First-principles data

1. structural model 3 of SiO2 on (001)-oriented Si, Si atom (bonded to 1 O at 1.64 Å and 3 Si at 2.30 to 2.37 Å; bonded to the added O; 0.8 Å into the Si from the interface) at a Si dangling bond (backed by three Si, a centre of the Pb family) with added OH (charge 0; 0.3 Å into the Si from the interface) in a stack: HSE06 (remark: one small model of the interface; includes a wider rearrangement of the stack; atoms move off their sites) intrinsic-atomic-orbital (IAO) charge of Si (ground state) 0.54 e